DFT results

* Cu3Al5 (#38): DFT-PBEsol resistivity at 300 K 8.4 μΩ cm
* Hg3ZnS2Se2 (#35): DFT-r2SCAN formation energy -0.40 eV per atom
* In3GaPSb3 (R3m): DFT-HSE06 density of states within about 0.2 eV of the Fermi level 0.021 states/eV per atom
* Ag2Sc2SeSTe2 (#1), on the lattice of Ag2In2SeSTe2: DFT-HSE06 calculated smallest direct gap 2.551 eV
* SrMnRuAs2 (F222): DFT (LDA) (remark: not the ground state) density of states within about 0.4 eV of the Fermi level 0.721 states/eV per atom, largest spin moment on one atom 2.027 μB
* La2AuZnSi2 (#187): DFT-r2SCAN density of states within about 0.2 eV of the Fermi level 0.749 states/eV per atom, shear modulus (Hill average) 47.17 GPa, Young's modulus (Hill average) 119.8 GPa, elastic constant C11 163.9 GPa, elastic constant C12 57.01 GPa, elastic constant C13 59.22 GPa
* ScAlCO (#186): DFT-r2SCAN lattice constant a 3.244 Å, lattice constant c 10.18 Å, density 3.578 g/cm³, mean distance to the nearest neighbour 1.949 Å
* SbNbO4 (#36), -1.6% biaxial strain in the (001) plane: DFT-PBEsol lowest optical phonon at the zone centre (negative if imaginary) 60.32 cm⁻¹
* CuGa3P2Se2 (#115): SG4 mean electron effective mass 0.08 electron masses
* potassium metaphosphate (#160): DFT (LDA) hole mass (harmonic mean over directions) 2.338 m_e
* Na2InRhCl6 (R3), on the lattice of Na2LiRhCl6: r²SCAN+D3(BJ) net magnetic moment 0.20 μB per atom
* body-centered tetragonal indium, +1.5% biaxial strain in the (100) plane: rev-vdW-DF2 (remark: doubtful) energy relative to the unstrained cell 2.574 meV/atom